Computed values

Cu$_{24}$Al$_7$Pb in #225 / r²SCAN / atomic volume: 12.5 Å³ per atom